At the r²SCAN+rVV10 level, a surface Ru atom (bonded to 9 Ru, and to W of the adsorbate; 0.2 Å above the adsorbate-free surface's top heavy atom) beside the adsorbed product of the step WF5* → WF4* + F* (earlier: WF6 dissociates at its bond to F) on pristine ruthenium (0001) substrate (adsorption density 0.99 nm⁻²) (remark: the product may have lower forms) shows a shortest Ru-Ru bond distance of 2.64 Å, a d_max(Ru–Ru) of 2.78 Å and a Ru–W bond length to the adsorbate of 2.28 Å.